Computed values

| Crystal | Space group | Case | Theory | Remark | Result |
|---|---|---|---|---|---|
| K3PSe3S | Cm, #8 | - | r2SCAN | - | average distance from the K site to its 4 nearest neighbors 3.302 Å |
| ZnCoZrSc | P4mm, #99 | sheared by +3% between the [001] and [100] axes | PBEsol | - | lowest ω_opt(Γ) (< 0 if imaginary) 122.1 1/cm |
| GaKO2 | Pna21, #33 | - | PBEsol | - | me* 0.38 mₑ |
| InAg5F8 | I-4, #82 | - | vdW-DF2 | - | average volume per atom 15.0 Å³ per atom |
| Zr2Y2GeSi | P4mm, #99 | - | PET-OMat-S (machine-learned potential) | - | average volume per atom 22.9 Å³ per atom |
| TiLi | P4/nmm | - | HISS | - | lowest ω_opt(Γ) (< 0 if imaginary) 108.9 1/cm |
| InZnAuY | F-43m, #216 | at the lattice parameters of ScAuZnIn | HSE06 | - | calculated Eg 0.00 eV |
| PbCd3Se2Te2 | Cm | - | PET-OMAD-S (machine-learned potential) | - | average volume per atom 32.0 Å³ per atom |
| LiRbGeF6 | P312, #149 | - | LDA | - | me* 0.65 mₑ |
| HfTaGa | Fmmm | - | r2SCAN+SOC | - | calculated Eg 0.00 eV |
| Al4CuTi | P4/mmm, #123 | - | HSE06 | - | DOS within ~0.2 eV of EF 0.402 states/eV per atom |
| ZnTi2La | P4/mmm, #123 | - | PBEsol | - | B0 71 GPa |
| CuZrMg2 | P4/mmm, #123 | - | r2SCAN | - | formation energy from the elements 0.02 eV atom⁻¹ |
| SnAl2ZnO6 | P-3m1, #164 | - | r2SCAN+D3(BJ) | - | lattice parameter a 3.089 Å; lattice parameter c 13.41 Å; ρ 5.005 g/cm³; average nearest-neighbor distance 1.880 Å; shortest bond length from Zn to its first coordination sphere 2.105 Å; largest Zn–ligand distance in the first coordination shell 2.105 Å |
| RhCaGeSi2 | I4mm, #107 | - | LDA+SOC | - | formation energy from the elements -0.67 eV atom⁻¹ |
| GaAuTiSc | P4mm, #99 | - | HSE06 | - | elastic tensor component C13 97.56 GPa; elastic tensor component C33 170.5 GPa; elastic tensor component C44 78.50 GPa; νH 0.314; longitudinal sound velocity vl (polycrystalline) 4.585 km s⁻¹; polycrystalline transverse sound velocity 2.389 km s⁻¹ |
| Au3Pt | C2/m, #12 | biaxially strained by -2.4% in the (001) plane | r2SCAN | - | DOS within ~0.2 eV of EF 0.356 states/eV per atom; Fermi-surface average of vF 8.676 10⁵ m/s; elastic strain energy 5.795 meV per atom; ⟨σ∥⟩ (tension positive) -2.462 GPa |
| SnInPd2 | P4/mmm, #123 | - | N12 | without LO-TO splitting | maximum zone-center phonon frequency (no LO-TO splitting) 161 1/cm |
| BS | Fm-3m, #225 | - | r2SCAN+rVV10 | - | DOS within ~0.2 eV of EF 0.256 states/eV per atom; Fermi-surface average of vF 13.89 10⁵ m/s; relative total energy (R3m phase taken as zero) 1249 meV per atom |
| Al4RhMo3 | Cmmm, #65 | - | PBEsol | - | average volume per atom 14.5 Å³ per atom |
| Ga4In2P3As3 | P3m1, #156 | - | PET-OMat-S (machine-learned potential) | - | elastic tensor component C44 31.71 GPa; νH 0.257; Vickers hardness (empirical model) 5.309 GPa; longitudinal sound velocity vl (polycrystalline) 4.770 km s⁻¹; polycrystalline transverse sound velocity 2.727 km s⁻¹; Debye temperature from elastic wave velocities 312.0 K |
| NiCuGe4 | R-3m, #166 | - | r2SCAN | - | average volume per atom 16.1 Å³ per atom |
| Bi3Sn4Cs | P4/mmm, #123 | - | r2SCAN | - | formation energy from the elements -0.03 eV atom⁻¹ |
| Mo3V2 | R-3m, #166 | - | r2SCAN | - | lattice parameter a 4.340 Å; lattice parameter c 13.44 Å; ρ 8.855 g/cm³; average nearest-neighbor distance 2.652 Å |